Calculated properties

DFT-PBEsol gives KRb2InF4 [Pm] a Rb-site bond length averaged over the 4 nearest neighbours of 2.779 angstrom.